DFT results

Crystal; Space group; System; Method; Remark; Result
Y3Co2In3; P-62m, No. 189; -; SevenNet-l3i5 (machine-learned potential); without LO-TO splitting; highest-frequency Γ mode without LO–TO splitting 157 cm^-1
Ag2CuNTe4; I-4; -; HSE06; -; calculated E_gap 0.0 eV
Cd6Zn2Se5Te3; P3m1, No. 156; -; HSE06; doubtful: it includes the strain energy of another functional's geometry; formation energy per atom -0.7 eV per atom
Ag4InBi; F-43m; -; HSE06; -; volume 21 Å3/atom
carbon dioxide (CO2); P4_2/mnm, No. 136; -; LAK; -; electron effective mass 0.67 mₑ
Ir2RhSe8; P-1, No. 2; -; vdW-DF-C09; -; calculated E_gap 0.0 eV
B11 TiAg; -; uniaxial [110] strain of +1.6%, laterally clamped; r²SCAN; doubtful; Fermi velocity averaged over the Fermi surface 4.213 10⁵ m/s
AuAl3In2Se8; P-4, No. 81; -; GW (G0W0@HSE06); -; "calculated lowest direct band-gap energy E_dir 1.957 eV; optical transition energy (median) 6.431 eV"